DFT results

monoclinic KN3 [C2/m], gap: HSE06, wavelength: 589, thickness: 500 by r2SCAN with independent particles and HSE06's gap, at long wavelengths -> independent-particle refractive index in the long-wavelength limit 1.72, static birefringence Δn (IPA) 0.761 [measured: KN3 (I4/mcm): size of the birefringence = 0.14 (at 589 nm, approximate value)]
orthorhombic CsNb2HO5 [Pna21], gap: HSE06, wavelength: 589, thickness: 500 by r2SCAN with independent particles and HSE06's gap, at long wavelengths -> independent-particle refractive index in the long-wavelength limit 2.10, static birefringence Δn (IPA) 0.043
orthorhombic Sr2SnTe3 [Imm2], gap: HSE06, wavelength: 589, thickness: 500 by r2SCAN with independent particles and HSE06's gap, at long wavelengths -> independent-particle refractive index in the long-wavelength limit 3.07, static birefringence Δn (IPA) 0.453
trigonal CsSnP [P3m1], gap: HSE06, wavelength: 589, thickness: 500 by r2SCAN with independent particles and HSE06's gap, at long wavelengths -> independent-particle refractive index in the long-wavelength limit 2.95, static birefringence Δn (IPA) 0.239